DFT results

InBTeF₄ (F-43m, cubic); r2SCAN; ΔE_f: -2.1 eV atom⁻¹
ZrTi3O8 (C222); MACE-MPA-0 (machine-learned potential); ΔE_f: -3.3 eV atom⁻¹
BiSbTe3 (Immm); LDA (remark: doubtful: it includes the strain energy of another functional's geometry); ΔE_f: 0.0 eV atom⁻¹
Zr₂InB (P6₃/mmc, hexagonal); PBEsol; ΔE_f: -0.5 eV atom⁻¹
ordered Hg₀.₂₅Mg₀.₇₅S₀.₅Se₀.₅ (Pmm2, orthorhombic); r2SCAN+D3(BJ) (remark: doubtful: it includes the strain energy of another functional's geometry); ΔE_f: -1.2 eV atom⁻¹
CSi₂ (P3m1, trigonal); PBEsol (remark: doubtful: it includes the strain energy of another functional's geometry); ΔE_f: 0.5 eV atom⁻¹
MgCu2Se2 (P-4m2); PET-MAD-S 1.6 (machine-learned potential); ΔE_f: -0.6 eV atom⁻¹
In₃B₅N₈ (P3m1, trigonal); SevenNet-l3i5 (machine-learned potential) (remark: doubtful: it includes the strain energy of another functional's geometry); ΔE_f: 0.2 eV atom⁻¹
ordered Si₀.₅Sn₀.₅ (Fm-3m, cubic); MACE-MPA-0 (machine-learned potential); ΔE_f: 0.3 eV atom⁻¹
Ga₄Al₃N₄P₃ (Cm, monoclinic); PBE+D4; ΔE_f: -0.6 eV atom⁻¹
Cd₇S₅Se₂ (I-4m2, tetragonal); PET-MAD-S 1.6+D3(BJ) (machine-learned potential); ΔE_f: -0.8 eV atom⁻¹
HfPtS₄ (P2/m, monoclinic); rSCAN (remark: doubtful: it includes the strain energy of another functional's geometry); ΔE_f: -1.0 eV atom⁻¹
Sb₄PO₄Cl (C2/m, monoclinic); PBEsol (remark: doubtful: it includes the strain energy of another functional's geometry); ΔE_f: -0.9 eV atom⁻¹
LaBiAl₂O₆ (P-3m1, trigonal); PBE; ΔE_f: -2.5 eV atom⁻¹
LiYZr₂O₆ (Amm2, orthorhombic); LDA (remark: doubtful: it includes the strain energy of another functional's geometry); ΔE_f: -3.5 eV atom⁻¹
PtNiGe₂ (Pmc2₁, orthorhombic); r2SCAN (remark: doubtful: it includes the strain energy of another functional's geometry); ΔE_f: -0.4 eV atom⁻¹
HfZrTiO₆ (P3m1, trigonal); MACE-MPA-0 (machine-learned potential); ΔE_f: -3.3 eV atom⁻¹
SnGeCO (R3m, rhombohedral); revPBE (remark: doubtful: it includes the strain energy of another functional's geometry); ΔE_f: 0.1 eV atom⁻¹
Sr₂NbPbO₆ (P4/mmm, tetragonal); PBEsol; ΔE_f: -2.4 eV atom⁻¹
Hf₂TaC₃ (C2/m, monoclinic), ordered C2/m structure with 50% unlike-atom pairs; LDA (remark: doubtful: it includes the strain energy of another functional's geometry); ΔE_f: -1.0 eV atom⁻¹
Ag4SrP2 (R-3m); LDA; ΔE_f: -0.3 eV atom⁻¹
ordered W₀.₅Mo₀.₅O₃, isolated sheet; PBEsol; ΔE_f: -2.0 eV atom⁻¹
Sr2TiTaO6 (P4/mmm); TPSS (remark: doubtful: it includes the strain energy of another functional's geometry); ΔE_f: -3.1 eV atom⁻¹
ordered Ba₀.₅Ca₀.₅AuSi (Pmm2, orthorhombic); RPBE; ΔE_f: -0.6 eV atom⁻¹